Computed values

formula	space group	theory	DOS within ~0.2 eV of EF [states/eV per atom]
In4Li5	P-3m1	DFT (r2SCAN)	0.154